[r²SCAN+rVV10] ZnWO4(110) [P2/c]/ScNbO4(110) [P2/c] stack, fit 4: work of separation = 2.47 J/m², shortest distance across = 1.92 Å, interface dipole = 1.32 eV
[r²SCAN+rVV10] Pm-3m VTc(110) on P42/nmc HfO2(100) (remark: this method failed a lab check: work of separation): work of separation = 2.01 J/m²
[r²SCAN+rVV10] WC(10-10) [P-6m2]/Ti3InN(110) [Pm-3m] stack, fit 2: work of separation = 5.29 J/m², shortest distance across = 2.07 Å, contact potential = 2.01 eV
[r²SCAN+rVV10] LiF(100) [Fm-3m]/TbNiSb(100) [F-43m] stack: work of separation = 0.482 J/m², shortest distance across = 2.05 Å, interface dipole = -1.26 eV
[r²SCAN+rVV10] Fm-3m SrSe(100) on F-43m YNiSb(100): work of separation = 1.45 J/m², shortest distance across = 2.65 Å, interface dipole = -1.44 eV
[r²SCAN+rVV10] KMgF3(110)–V(110) interface (remark: this method failed a lab check: a work of adhesion's change between two substrates): work of separation = 1.02 J/m², work of adhesion (at most twice the metal's surface energy) = 1.02 J/m², contact angle = 131 degrees
[r²SCAN+rVV10] TiN(100) [Fm-3m]/BaSnF6(11-20) [R-3] stack (remark: this method failed a lab check: work of separation): work of separation = 1.20 J/m²
[r²SCAN+rVV10] Fm-3m SrO(100) on R-3m KHoS2(10-11): work of separation = 0.343 J/m², shortest distance across = 2.56 Å, interface dipole = 0.355 eV
[r²SCAN+rVV10] GdTaO4(010) [P2/c]/Sr2NI(0001) [R-3m] stack: work of separation = 0.240 J/m², shortest distance across = 3.35 Å, interface dipole = 0.417 eV
[r²SCAN+rVV10] F-43m SiGe(110) on R-3m Ba2NF(10-14): work of separation = 1.32 J/m², shortest distance across = 1.70 Å, interface dipole = 2.84 eV
[r²SCAN+rVV10] KMgF3(110) [Pm-3m]/Ga2O3(100) [C2/m] stack: work of separation = 0.664 J/m², shortest distance across = 1.99 Å, interface dipole = -1.29 eV
[r²SCAN+rVV10] Fm-3m KF(100) on Pnma BaI2(001), fit 2: work of separation = 0.308 J/m², shortest distance across = 2.50 Å, interface dipole = -1.59 eV
[r²SCAN+rVV10] BN(0001) [P63/mmc]/Ca2SnO4(010) [Pbam] stack: work of separation = 0.695 J/m², shortest distance across = 1.53 Å, interface dipole = 1.55 eV
[r²SCAN+rVV10] CaTe(100) [Fm-3m]/CdTe(110) [F-43m] stack: work of separation = 0.439 J/m², shortest distance across = 3.00 Å, interface dipole = -0.839 eV
[r²SCAN+rVV10] LiNbO3(11−20)–TiN(001) interface (remark: this method failed a lab check: a work of adhesion's change between two substrates): work of separation = 1.67 J/m², work of adhesion (at most twice the metal's surface energy) = 1.67 J/m², contact angle = 93.7 degrees
[r²SCAN+rVV10] Fm-3m SrO(100) on P4mm PbTiO3(100): work of separation = 1.15 J/m², shortest distance across = 1.88 Å, interface dipole = -2.13 eV
[r²SCAN+rVV10] Fm-3m Li2S(111) on C2/m MnPS3(001): work of separation = 0.243 J/m², shortest distance across = 2.73 Å, interface dipole = -0.0851 eV
[r²SCAN+rVV10] TiAl(101) [P4/mmm]/CaO(100) [Fm-3m] stack (remark: this method failed a lab check: work of separation): work of separation = 1.05 J/m²
[r²SCAN+rVV10] Im-3m Mo(111) on P63/mmc Zr3Al3C5(0001): work of separation = 3.19 J/m², shortest distance across = 2.21 Å, contact potential = 1.19 eV
[r²SCAN+rVV10] ZrN(100) [Fm-3m]/BaSe(100) [Fm-3m] stack (remark: this method failed a lab check: work of separation): work of separation = 0.650 J/m²
[r²SCAN+rVV10] Sc5Si3(10-10) [P63/mcm]/NiFe2O4(100) [Imma] [spinel (110)] stack (remark: this method failed a lab check: work of separation): work of separation = 3.82 J/m²
[r²SCAN+rVV10] LaN(100) [Fm-3m]/Bi4Ge3O12(100) [I-43d] stack: work of separation = 1.44 J/m², shortest distance across = 1.81 Å, interface dipole = -1.91 eV
[r²SCAN+rVV10] Pnma CaZrO3(001) on F-43m CdTe(110): work of separation = 0.501 J/m², shortest distance across = 2.23 Å, interface dipole = -0.751 eV
[r²SCAN+rVV10] SrF2(110) [Fm-3m]/RbErS2(10-14) [R-3m] stack, fit 2: work of separation = 0.778 J/m², shortest distance across = 2.28 Å, interface dipole = -1.16 eV
[r²SCAN+rVV10] ScB2(0001) [P6/mmm]/HfMo2(111) [Fd-3m] stack: work of separation = 8.36 J/m², shortest distance across = 2.36 Å, contact potential = 2.07 eV
[r²SCAN+rVV10] NbPd3(001) [I4/mmm]/NaCl(100) [Fm-3m] stack, fit 2 (remark: this method failed a lab check: work of separation): work of separation = 0.568 J/m²
[r²SCAN+rVV10] CsF(100) [Fm-3m]/YCuO2(11-22) [P63/mmc] stack: work of separation = 0.823 J/m², shortest distance across = 2.23 Å, interface dipole = -2.94 eV
[r²SCAN+rVV10] Al(100) [Fm-3m]/CaSnO3(010) [Pnma] stack (remark: this method failed a lab check: work of separation): work of separation = 2.33 J/m²
[r²SCAN+rVV10] I4/mmm In(101) on R3m GeTe(11-20) (remark: this method failed a lab check: work of separation): work of separation = 0.666 J/m²
[r²SCAN+rVV10] HfO2(101) [P42/nmc]/Rb2TeCl6(111) [Fm-3m] stack: work of separation = 0.463 J/m², shortest distance across = 2.75 Å, interface dipole = 1.50 eV
[r²SCAN+rVV10] HfO2(100) [P42/nmc]/SiC(110) [F-43m] stack: work of separation = 2.44 J/m², shortest distance across = 1.66 Å, interface dipole = -2.94 eV
[r²SCAN+rVV10] Fm-3m NaF(100) on P63mc CdSe(10-10), fit 2: work of separation = 0.269 J/m², shortest distance across = 2.41 Å, interface dipole = -1.67 eV